compound & symmetry & case & functional & remark & total magnetic moment per atom [μ_B/atom] \\
\hline
(110)-oriented intermetallic VMnAl$_2$ surface & F-43m, no. 216 & t$_{film}$ = 8.3 Å & HLE16 & - & 1.90 \\
(101)-oriented intermetallic Mn$_5$Fe$_2$Ni$_3$ surface & P4/mmm, no. 123 & t$_{film}$ = 11.2 Å & DFT (r2SCAN) & - & 2.72 \\
intermetallic V$_3$Rh$_7$ & - & (100)-cut slab, ~13 Å thick ({110} of the parent cubic lattice), outermost Rh replaced by Co & DFT (r2SCAN) & doubtful & 0.05 \\
(110)-oriented intermetallic Co$_2$Pd$_3$Ni$_4$ surface & C2/m, no. 12 & t$_{film}$ = 10.2 Å & hybrid DFT (HSE06) & - & 0.97 \\